Simulation summary

formula, space group, method, bulk modulus [GPa]
MgAlF5, Immm, DFT-r2SCAN, 110
Hf4AlS8, F-43m, DFT-r2SCAN, 74